First-principles data

[r2SCAN on HSE06 geometries] bixbyite indium sesquioxide (Ia-3, #206), Cu(In) center, charge 0, spin 1, on the In site with 6 O at a mean 2.18 Å, about S6 symmetry, nucleus: In with 6 O at 2.18 to 2.19 Å, 5.07 Å from the atom with the most spin, mean of 6 alike: C_Q(¹¹⁵In) = 145 MHz, Voronoi spin population of the atom = 0.000 electrons
[r2SCAN on HSE06 geometries] indium gallium zinc oxide (P2/m, #10), V(Zn)–V(Zn) pair, Ga and Zn ordered in rows, charge -1, spin 1/2, about C1 symmetry, nucleus: In with 6 O at 2.08 to 2.27 Å, 2.27 Å from the atom with the most spin: C_Q(¹¹⁵In) = -196 MHz, Voronoi spin population of the atom = 0.001 electrons